Calculated properties

1. wurtzite Al0.67Sc0.33N with Ga on 16.7% of the cation sites, (0001) film at -3% biaxial strain, one quasi-random Al24Sc16Ga8N48 cell: PBEsol (remark: the same calculation in r2SCAN+rVV10 missed its lab check) high-frequency dielectric constant perpendicular to the c axis 5.58, electronic dielectric constant along [0001] 5.81